Calculated properties

formula  space group  theory  result
TiNi6Si  Fm-3m  r2SCAN meta-GGA  formation energy -0.40 eV/atom
As2 Be2 Ca3 S2  #166  r²SCAN+rVV10  bulk modulus 70 GPa